Computed values

BaZnOSe (space group Cmcm)
functional: PBEsol
mean electron effective mass: 0.20 electron masses

Hf1 S6 Zr2 (space group C2/m)
functional: r²SCAN
mean electron effective mass: 0.62 electron masses